Computed values

uncovered (111) face of rhodium, surface Rh atom (bonded to 9 Rh, and to Cl of the adsorbate; level with the adsorbate-free surface's top heavy atom; one of 3 alike) beside intact adsorbed SiCl4, 1.01 nm⁻² coverage
functional: r2SCAN ΔSCF on r2SCAN+rVV10 geometries
remark: its lab check passed, but had no case like this; at best metastable, as a reacted form is lower
Rh 3d5/2 core-electron binding energy (CEBE) from EF on a scale anchored to one measured line: 306.78 eV
ΔBE(Rh 3d5/2) vs. the substrate peak: -0.44 eV
initial-state contribution to the Rh 3d5/2 core-level shift relative to the substrate peak: -0.48 eV
final-state contribution to the Rh 3d5/2 core-level shift relative to the substrate peak: 0.04 eV